Simulation summary

The (0001) surface of La2Pd6B [P-3m1] (5.3 Å film) was studied in GAM (remark: doubtful: it includes the strain energy of another functional's geometry), where its surface formation energy equals 0.68 J/m².